Calculated properties

BaMgGa2Si [Imm2] by r2SCAN -> mean Bader basin volume V_Bader of Ba 26.6 Å³, mean Bader basin volume V_Bader of Mg 7.5 Å³, mean Bader basin volume V_Bader of Ga 25.3 Å³, mean Bader basin volume V_Bader of Si 30.3 Å³
Sr7Sb3O2 [I4/mmm] by r2SCAN+rVV10 (remark: metallic, and in good metals electrons carry most of the heat) -> Pugh's ratio B/G 1.75, speed of sound (longitudinal) 4.12 km/s, shear-wave speed c_s 2.35 km/s, average elastic wave velocity v_m 2.61 km/s, Debye temperature 254 K, κ_min 0.52 W m-1 K-1
GdRuGe [Pnma] by r2SCAN -> elastic tensor component C11 195 GPa, elastic tensor component C12 82.6 GPa, elastic tensor component C13 92.4 GPa, elastic tensor component C22 202 GPa, elastic tensor component C23 110 GPa, elastic tensor component C33 171 GPa
NpO3F2 [C2/m] by r2SCAN shifted to the HSE06 gap+SOC -> refractive index at 589 nm for light polarized along b 1.76, n(589 nm) at 29° from c 1.96, index of refraction at 589 nm along a principal axis tilted 32° from a 3.11
LiBaGaN2 [C2/m] by HSE06 -> calculated band gap E_g 1.8 eV
CaMg12 [I4/mmm] by r2SCAN -> unscreened free-carrier plasma energy ħω_p 4.86 eV, lowest of the three principal unscreened plasma energies 4.55 eV, ħω of the lowest plasmon 10.53 eV, −ε_1/ε_2 at 633 nm 2.1, solar absorptance α_s (opaque) 15 %, daylight transmittance of a 10 nm film 25 %
CsCuO [Cmcm] by r2SCAN+rVV10 shifted to the HSE06 gap -> real part of the refractive index for E ∥ a at 589 nm 1.87, refractive index at 589 nm for light polarized along b 1.92, n_c(589 nm) 2.71
La8Ir4Au [R-3m] by r2SCAN -> shortest La–Ir distance 2.87 Å, shortest La–Au distance 3.13 Å
Mn3Pd12Ge [P4/mmm] by r2SCAN -> Ge 4p orbital occupancy per atom 2.5, occupied Ge 4p band center relative to the Fermi level -4.38 eV
Ni6Ga8Si [R-3] by r2SCAN -> unscreened free-carrier plasma energy ħω_p 5.22 eV, lowest of the three principal unscreened plasma energies 4.23 eV, ħω of the lowest plasmon 15.85 eV, solar absorptance α_s (opaque) 45 %, daylight transmittance of a 10 nm film 25 %, width of the energy range where the principal components of Re ε differ in sign 0.00 eV
HfNiIr2 [P4/mmm] by r2SCAN -> calculated band gap including spin-orbit coupling 0.00 eV
K2Li2NpSe4 [C2/m] by HSE06 -> calculated band gap E_g 2.3 eV